Calculated properties

Calculations on ScLuAl2O6 (No. 164) with LDA yield a mh* (harmonic average over directions) of 1.060 m₀.
With r²SCAN+rVV10, we obtain for Ni2AuAlSb2 (No. 160) a DOS within ~0.2 eV of EF of 0.378 states/eV per atom.
Calculations on Sr2TiPbO6 (No. 123) with PBE yield a ΔHf of -2.31 eV/atom.
With PBE, we obtain for HgZn2PSb (No. 99) a mean atomic volume of 25.3 A^3/atom.
Calculations on B-Ta2O5 (C2/c) (+2.25% biaxial strain in the (010) plane, other dimensions held) with HSE06@PBE yield a calculated E_gap of 4.77 eV. Experiment gives unstrained Ta2O5 (phase not stated) a band gap of 4.0 eV (approximate).
Calculations on WN (tungsten mononitride) (No. 12) with r2SCAN yield a DOS within ~0.2 eV of EF of 0.199 states/eV per atom and a mean magnitude of the group velocity on the Fermi surface of 5.766 10⁵ m/s.
With PBEsol+D3(BJ), we obtain for Cd4HgSe5 (No. 119) a Debye temperature derived from elastic moduli of 162.7 K.
With PBE, we obtain for YScSb4 (No. 38) (at a pressure of 1.5 GPa) a calculated E_gap of 0.00 eV.
Calculations on Nb2SnS (No. 44) with PBEsol yield a mean atomic volume of 18.0 A^3/atom.
With PBE, we obtain for ScGaAlN3 (No. 156) (+5.4% shear deformation between [1-100] and [11-20]) a mh* (harmonic average over directions) of 0.601 m₀, a strain energy per atom of 14.34 meV atom⁻¹ and a shearing stress of 8.540 GPa.
With PET-MAD-S 1.6 (machine-learned potential), we obtain for SbVC2 (No. 186) (remark: without LO-TO splitting) a top zone-centre optical mode of 632 1/cm.
Calculations on WVS2Se2 (P3m1) with PBE+D3(BJ) yield a density of states at the Fermi level of 0.244 states/eV per atom, a spin polarisation of the electronic states near the Fermi level of -57.14 % and a largest local magnetic moment (spin contribution) of 0.658 Bohr magnetons.
Calculations on Hf3Au4 (R-3) with SevenNet-0 (machine-learned potential) yield a Voigt–Reuss–Hill shear modulus of 18.72 GPa, an E_Hill of 53.96 GPa, a stiffness matrix element C11 of 180.1 GPa, a stiffness matrix element C12 of 148.6 GPa, a stiffness matrix element C13 of 130.8 GPa and a stiffness matrix element C33 of 192.4 GPa.
With PBE0@PBE, we obtain for ZnSiO3 (Ibam) a calculated E_gap of 6.09 eV.
With PBEsol, we obtain for Ag3Au3Sb2 (No. 160) a ΔHf of 0.11 eV/atom.
Calculations on Mo6SbTe8 (No. 148) with r2SCAN (remark: doubtful: it includes the strain energy of another functional's geometry) yield a ΔHf of -0.18 eV/atom.
Calculations on FePtNi2 (No. 164) with PET-OMat-S (machine-learned potential) yield a ΔHf of -0.03 eV/atom.
With r2SCAN, we obtain for ferrite (iron) a Debye temperature derived from elastic moduli of 428.0 K. Experiment gives it a Debye temperature of 470 K (α, bulk).
Calculations on Ba2Ge2S3Se3 (No. 12) with rev-vdW-DF2 yield a mean bond length between the Ba site and its 6 nearest neighbours of 3.202 Å.
With r2SCAN, we obtain for RuRh (No. 5) (-1% equibiaxial strain in (010)) a unit-cell edge length a of 8.044 Å, a b-axis length of 4.724 Å, a lattice constant c of 5.020 Å, a ρ of 12.58 g/cm3, a mean nearest-neighbour (NN) spacing of 2.626 Å and a shortest Ru nearest-neighbour distance of 2.624 Å.
With LDA, we obtain for NaBiTi2O6 (sodium bismuth titanate) (No. 99) a mh* (harmonic average over directions) of 0.536 m₀.
With HSE06@PBE, we obtain for Na4H3F (No. 221) (+0.5% strain applied along the [110] axis) a calculated minimum direct energy gap of 5.888 eV.
With PBE, we obtain for Co3Ni5Si8 (No. 6) (+2% strain applied along the [001] axis) a DOS within ~0.4 eV of EF of 0.352 states/eV per atom, a strain energy per atom of 2.168 meV atom⁻¹ and a σ (uniaxial, tension positive) of 3.259 GPa.
Calculations on YAl3N4 (No. 156) (at the lattice parameters of InAl3N4) with PBE yield a mean nearest-neighbour (NN) spacing of 1.919 Å and a mean bond length between the Y site and its 4 nearest neighbours of 2.160 Å.